{"formula": "CHf4Te5", "sg": "#12", "xc": "DFT (r2SCAN)", "free-carrier plasma energy without interband screening [eV]": 2.60, "smallest eigenvalue of the unscreened plasma frequency tensor [eV]": 1.43, "lowest plasmon excitation energy [eV]": 18.26, "solar absorptivity of the opaque material [%]": 59, "visible transmittance T_vis at a film thickness of 10 nm [%]": 41, "spectral width of the hyperbolic regime [eV]": 0.00}
{"formula": "Y2Pt3AgSi4", "sg": "P-4m2", "xc": "DFT (r2SCAN)", "free-carrier plasma energy without interband screening [eV]": 5.16, "smallest eigenvalue of the unscreened plasma frequency tensor [eV]": 4.05, "lowest plasmon excitation energy [eV]": 17.51, "plasmonic figure of merit −ε′/ε″ at 633 nm": 0.28, "solar absorptivity of the opaque material [%]": 44, "visible transmittance T_vis at a film thickness of 10 nm [%]": 42}
{"formula": "AuNiTa6", "sg": "#200", "xc": "DFT (r2SCAN)", "free-carrier plasma energy without interband screening [eV]": 3.92, "lowest plasmon excitation energy [eV]": 20.38, "plasmonic figure of merit −ε′/ε″ at 633 nm": 0.02, "solar absorptivity of the opaque material [%]": 34, "visible transmittance T_vis at a film thickness of 10 nm [%]": 12, "average interband ε₂ between 800 and 2500 nm": 59}
{"formula": "Ag5Mg7Sr", "sg": "#44", "xc": "DFT (r2SCAN)", "free-carrier plasma energy without interband screening [eV]": 5.17, "smallest eigenvalue of the unscreened plasma frequency tensor [eV]": 4.97, "lowest plasmon excitation energy [eV]": 9.29, "plasmonic figure of merit −ε′/ε″ at 633 nm": 2.8, "solar absorptivity of the opaque material [%]": 16, "visible transmittance T_vis at a film thickness of 10 nm [%]": 43}